First-principles data

Task: estimate the transition-state theory on RPBE with r2SCAN+rVV10's prefactor result for a single Ru adatom at a densely packed step edge of W(110) (remark: the same calculation in r2SCAN+rVV10 missed its lab check on barriers; the prefactor is assumed, and may be tenfold off).
Answer: step-edge exchange rate per path for adatom descent at 25 °C 1.5e-14 s⁻¹, step-edge exchange rate per path for adatom descent at 100 °C 2.6e-09 s⁻¹, step-edge exchange rate per path for adatom descent at 250 °C 0.0025 s⁻¹ and step-edge exchange rate per path for adatom descent at 400 °C 5.2 s⁻¹

Task: estimate the DD-RSH-CAM result for chromium substituting for magnesium (Cr_Mg) in Al₂MgO₄ spinel (Fd-3m, cubic) (remark: this method missed its lab check on levels).
Answer: zero-phonon line for hole capture in charge state 0 4.78 eV, relaxation energy for hole capture in charge state 0 1.50 eV, mean energy of the phonons coupled to hole capture by a centre of charge 0 85 meV, Huang–Rhys factor S (lower bound, hole capture, q = 0) 17.6, classical barrier for nonradiative hole capture in charge state 0 1.80 eV and vertical emission energy for radiative hole capture by the 0 state 3.28 eV

Q: What does ωB97M-V//r2SCAN+rVV10 give for AlMe3 adsorbed on hydroxylated monoclinic HfO2(001), with 7.6 bridging OH per nm² (molecularly adsorbed at 0.95 per nm²) (remark: not checked against measurements)?
A: The E(adsorbate/surface) − E(surface) − ½E(Al2Me6) is -1.33 eV.

Q: What does PBEsol ΔSCF on r2SCAN+rVV10 geometries give for a surface Si atom (bonded to 4 Ni and Si, and to N of the adsorbate; level with the adsorbate-free surface's top heavy atom) beside intact adsorbed HNEt2 on pristine (010) facet of Pnma NiSi (smallest lattice constant b) (coverage 0.89 × 10¹⁴ cm⁻²) (remark: its lab check passed, but had no case like this; the thin slab distorts; the surface is metastable, as it has a lower form)?
A: The BE(Si 2p3/2) relative to the Fermi edge with single-line experimental calibration is 99.98 eV and the Si 2p3/2 core-level shift with respect to the substrate line is 0.21 eV.

Q: What does ωB97X-D3(BJ) give for gaseous Mo(CO)2(CNMe) (name: dicarbonyl(methyl isocyanide)molybdenum)?
A: The Hirshfeld charge q(Mo) is 0.45 e, the stockholder (Hirshfeld) charge on each carbon monoxide ligand is -0.23 e and the Hirshfeld charge on the methyl isocyanide ligand is 0.00 e.

Task: estimate the HSE06 result for the silicon–vacancy complex (Si_Zn–V_Zn) in ZnO (charge +2, spin 1, about Cs symmetry, nucleus: O with 4 Zn at 1.95 to 1.99 Å, 3.02 Å from the atom with the most spin, mean of 2 alike).
Answer: isotropic ¹⁷O HFCC -2.39 MHz, electron–nuclear dipolar coupling constant T for ¹⁷O (A∥ = A_iso + 2T) -3.20 MHz, CQ(¹⁷O) -0.71 MHz, EFG asymmetry (Vxx − Vyy)/Vzz 0.27, integrated spin magnetization in the atom's Voronoi volume 0.034 electrons and local s-channel spin population (PAW-sphere projection) 0.001 electrons

Task: estimate the r2SCAN-D4/SMD//B3LYP-D4 result for the scission of the Si-N bond of Si(NH₂)₃-NH₂ (a Si3N4 model cluster) by OH⁻ in aqueous solution (associative attack at 1 molar etchant, with 3 more water molecules included explicitly) (remark: this method missed its lab check).
Answer: G_rel of the reactant complex (RC) at 25 °C, with the infinitely separated reactants set to zero 25.1 kJ/mol, Gibbs free energy of the first transition state (Si-O bond formation) relative to the separated reactants at 25 °C 66.9 kJ/mol, ΔG(INT1, adduct) at 25 °C relative to separated reactants 38.9 kJ/mol, ΔG‡(TS2, H transfer) measured from the separated reactants at 25 °C 34.6 kJ/mol, relative Gibbs energy of the adduct INT2 (25 °C, separated reactants as zero) 22.2 kJ/mol and free energy of the product complex with respect to the isolated reactants at 25 °C -42.6 kJ/mol

Task: estimate the r2SCAN+rVV10 result for Te-alloyed anatase TiO₂ with 2 Te on the Ti sublattice per 8 formula units (single SQS, zero stress, space group P-1) (remark: not checked against measurements).
Answer: mean distance between titanium and its coordinating neighbours 1.920 Å, minimum bond length around Ti 1.826 Å, effective coordination number of Ti 5.4, maximum deviation of titanium from its ideal crystallographic position 0.59 Å, mean distance between tellurium and its coordinating neighbours 1.967 Å and minimum bond length around Te 1.892 Å

Task: estimate the r2SCAN result for molybdenum-doped monoclinic HfO₂, S.G. P21/c, cation-site fractions 12.5% Mo and 6.25% compensating vacancies (zero stress, one Hf₂₆Mo₄O₆₄ special quasirandom structure (SQS)) (remark: not checked against measurements).
Answer: energy above the polar orthorhombic phase (Pca2_1) -58.4 meV per formula unit

Q: What does PBE0-D3(BJ)//ωB97X-D3(BJ) give for the homogeneous gas-phase silylation step CuI + Si₂H₆ → Cu(SiH₃) + SiH₃I (remark: not checked against measurements; the saddle lies below the separated products)?
A: The ΔH‡ (298 K, singlet path, vs. separated reactants) is -12.7 kJ/mol.

Q: What does r2SCAN give for a Zn atom (bonded to 5 O; to 4 O without the defect; 2.77 Å from the defect) at interstitial H (charge +1; as a hydroxyl; nearest metals Ga at 2.5 Å, In at 2.6 Å, In at 2.6 Å, Zn at 2.8 Å and In at 2.9 Å) in amorphous In-Ga-Zn-O (In:Ga:Zn = 2:1:1) (remark: such values missed their lab check; a learned potential made the glass)?
A: The ⁶⁷Zn quadrupolar coupling constant C_Q is -27.8 MHz and the electric-field-gradient (EFG) asymmetry η is 0.82.

Task: estimate the r2SCAN result for Ru substituting for Al at the Σ5 (310)[001] symmetric tilt grain boundary in θ-CuAl2 (substituting for Al 2.4 Å from the boundary plane, one solute atom per 0.91 nm²) (remark: not checked against measurements).
Answer: energy change on moving the solute from a substitutional site in bulk CuAl₂ to the segregation site -0.17 eV

Task: estimate the HSE06 on r2SCAN geometries result for a Zn atom (bonded to 5 O; 3.28 Å from the defect) at interstitial H (charge -1; as H on metal; nearest metals Zn at 1.7 Å, Zn at 1.8 Å, Zn at 2.2 Å, Zn at 2.7 Å and Zn at 2.9 Å) in amorphous In-Ga-Zn-O (In:Ga:Zn = 1:1:4) (remark: such values missed their lab check; a learned potential made the glass; usually not the lowest form at this charge).
Answer: ⁶⁷Zn quadrupolar coupling constant C_Q -19.2 MHz

Q: What does PBE0-D3(BJ) give for the gas-phase reaction Ti(C5Me5)(OEt)3 → Ti(C5Me5)(OEt)2 + OEt?
A: The Ti-O bond distance to the departing ligand in the reactant complex is 1.843 Å, the Σ(Wiberg-Mayer bond orders) to the leaving ligand is 0.87, the relaxed force constant (1/compliance constant) of the scissile bond is 294 N/m, the net charge on the dissociating ligand in the undissociated reactant from Bader analysis is -0.60 e and the unrelaxed electronic dissociation energy is 420 kJ/mol.

Task: estimate the r2SCAN on r2SCAN+rVV10 geometries result for a free-standing (110) film of 8 cation layers cut from monoclinic (P21/c) ZrO2 (at +3% biaxial strain, bare) (remark: not checked against measurements).
Answer: γ_surf (mean of both faces, relative to the equally strained crystal) 1.40 J/m2, energy difference ΔE relative to the undeformed monoclinic (P21/c) bulk crystal 495.3 meV per cation, excess energy of the equally strained parent bulk over the zero-strain bulk monoclinic polymorph (P21/c) 48.9 meV per cation and vacuum-level difference ΔE_vac between the two sides (absolute value) 0.00 eV

Task: estimate the r2SCAN+rVV10 result for an inhibitor layer of butylamine (bound by BuNH2 → C4H10N* + ½ H2) on TiN(100) (clean surface) (1.78 nm² supercell) (remark: this method missed its lab check on layers' densities and losses).
Answer: coverage at saturation, defined by site exhaustion or by further molecules gaining over 0.5 eV less than the first 5.6 molecules per nm²

Task: estimate the LDA result for vacancy-compensated Cr-doped ZrO₂ (monoclinic, P21/c) with 12.5% Cr on cation sites and 3.12% vacancies on O sites (zero stress, one Zr₂₈Cr₄O₆₂ special quasirandom structure (SQS)) (remark: not checked against measurements).
Answer: theoretical energy band gap (counting any defect levels) 0.75 eV

Q: What does HSE06 give for an O vacancy near the interface of HfO₂ on SiO₂ on Si(001) (Si-coordinated site (CN = 2) in a-SiO₂, d = 0.1 Å from interface 1, upper Si(001) face in contact with SiO₂) (remark: one site in one model; one charge is only metastable; this method missed its lab check; includes rebonding)?
A: The optical (vertical) transition level ε_opt(-1→0) above the valence band edge of Si is 0.70 eV, the reorganization energy in the final charge state, q = -1 → 0 is 2.43 eV and the ΔQ (0/-1) is 8.7 amu^½ Å.

Q: What does r2SCAN+rVV10 give for the etch step (*O)2SiF2 + FNO(g) → (*O)SiF3 + *ONO (FNO breaking the Si-O back bond; once the site has reacted with 1 HF) on amorphous SiO₂ surface bearing 4.1 OH per square nanometer (Si center, neighbors before reaction F (1.57 Å), F (1.58 Å), O (1.60 Å) and O (1.61 Å), scission of the 1.61 Å bond, 1.45 nm² cell) (remark: one patch of a glass that a learned potential made; one site of one small amorphous model; the surface is metastable, as it has a lower form; charges from the smooth valence density)?
A: The combined Bader charge of the atoms originally in the gas phase, with the products still adsorbed is -0.57 e.

Task: estimate the rev-vdW-DF2 result for Al₃Mo (C2/m, monoclinic).
Answer: maximum phonon frequency without LO-TO splitting 412 cm-1, phonon zero-point energy 0.048 eV atom⁻¹ and phonon entropy at 298 K per mole of formula units 91.5 J/(mol K)

Task: estimate the rev-vdW-DF2 on r2SCAN+rVV10 geometries result for one NH3 molecule in PSG with a cation fraction P/(P + Si) of 1/9 (model Si₃₂P₄O₇₄) (lowest-energy site in one cell, centered 2.41 Å from the nearest atom of the pristine glass, shortest contact H–O 1.80 Å) (remark: not checked against measurements; the glass is a bond-switching model).
Answer: solution energy (relative to the free gas, negative if bound) -0.63 eV

Task: estimate the RPBE//rev-vdW-DF2 result for the SiHCl₂ adsorbate on Rh(211) (remark: the same calculation in rev-vdW-DF2 missed its lab check; some starts fell apart, so it may be short-lived).
Answer: formation energy taking HCl(g), SiH₄(g) and H₂(g) as reference states -2.58 eV

Q: What does scalar-relativistic ωB97M-V give for the helium–boron neutral-atom pair in isolation (zero of energy at infinitely separated atoms, lowest electronic state obtained) (remark: not checked against measurements)?
A: The E_int at R = 2 Å is 0.240 eV, the E_int at R = 2.2 Å is 0.121 eV, the E_int at R = 2.4 Å is 0.056 eV and the E_int at R = 2.6 Å is 0.023 eV.

Q: What does scalar-relativistic PBE0 give for the boron–tin neutral-atom pair in isolation (collision treated classically, repulsive wall only, lowest state found, as a function of relative translational energy) (remark: not checked against measurements)?
A: The momentum-transport cross section for collisions at 100 eV is 2.63 Å², the momentum-transport cross section for collisions at 300 eV is 1.47 Å², the momentum-transport cross section for collisions at 1000 eV is 0.683 Å² and the momentum-transport cross section for collisions at 3000 eV is 0.289 Å².